Computed values

## Ta dopant at the fcc-Cu Σ19[11̄0](331) STGB, one solute per 1.11 nm² of boundary area
GGA-PBEsol results
remark: the same calculation in r2SCAN missed its lab check
segregation energy from a substitutional site in bulk Cu (negative if bound) (most stable site): -0.53 eV